DFT results

| Formula | Space group | System | Theory | Remark | Substitution energy [eV] |
|---|---|---|---|---|---|
| Mo3S4SeTe | Cm | I substituting for S (site 1 of 4), 1 in 20 | LDA | doubtful: it includes the strain energy of another functional's geometry | 2.13 |
| ordered Sn₀.₂₅Ge₀.₁₂₅Si₀.₆₂₅ | Cmm2, no. 35 | Sb_Si defect (site 3 of 3), sublattice concentration 1/20 | PET-OMat-S (machine-learned potential) | - | 0.43 |